Simulation summary

Within r²SCAN ΔSCF on r²SCAN+rVV10 geometries, a surface O atom (bonded to H and Si, and to Al of the adsorbate; level with the adsorbate-free surface's top heavy atom) beside intact adsorbed AlHMe2 on (101)-oriented α-cristobalite SiO2 with a single-silanol surface concentration of 4.9 × 10¹⁴ cm⁻² (coverage 0.61 per nm²) (remark: its lab check passed, but had no case like this) is found to have an O 1s binding energy (referenced to the vacuum level of the adsorbate-free surface, calibrated to one measured line) of 539.91 eV, an O 1s chemical shift referenced to the substrate's own O 1s line of 1.94 eV, an O 1s XPS shift due to initial-state effects, measured from the substrate's own peak of 1.59 eV and an O 1s final-state shift vs. the substrate line of 0.35 eV.